Simulation summary

r2SCAN gives Rh (fcc) sigma-9 (221)[1-10] symmetric tilt boundary containing B (most stable site, one solute atom per 0.87 nm²) a nearest Rh neighbor distance of the B solute of 2.09 Å, a Bader charge on the B solute atom of 0.17 e and a Voronoi volume of the B solute of 10.0 Å3.
r2SCAN gives interstitial B at the Σ3 (112)[1-10] symmetric tilt grain boundary in CsCl-type RhAl (most stable site, one solute atom per 0.87 nm²) a nearest Rh neighbor distance of the B solute of 1.96 Å, a nearest Al neighbor distance of the B solute of 2.09 Å, a Bader charge on the B solute atom of -0.70 e, a Hirshfeld-projected local moment on the B impurity atom of 0.00 μ_B and a Voronoi volume of the B solute of 8.7 Å3.
r2SCAN gives B at the Rh/TiN coincidence phase boundary with (111) planes facing each other and Ti-terminated TiN (most stable site, one solute atom per 1.00 nm², matched at 16:13 surface cells, rotated by 13.9°, TiN strained by -0.4% and -0.4%) (remark: an idealized interface, with no sites tried inside the TiN) a nearest Rh neighbor distance of the B solute of 2.01 Å, a Bader charge on the B solute atom of 0.26 e, a Hirshfeld-projected local moment on the B impurity atom of 0.00 μ_B and a Voronoi volume of the B solute of 8.5 Å3.